Within AM05, SrLa2Mg3Pd6Hg3 [F222] (remark: doubtful: it includes the strain energy of another functional's geometry) is found to have a formation energy referenced to the I-4m2 phases of SrMgPd2Hg and LaMgPd2Hg of 4.858 meV per atom.